Computed values

SevenNet-0 (machine-learned potential) predicts that GdGa$_3$O$_6$ (space group C2/m, monoclinic) (remark: doubtful: the cell and its end members may not have kept one structure) has an energy of mixing ΔE$_{mix}$ (reference states: Ga$_2$O$_3$ and Gd$_2$O$_3$, both in space group C2/m) of 43.50 meV atom⁻¹.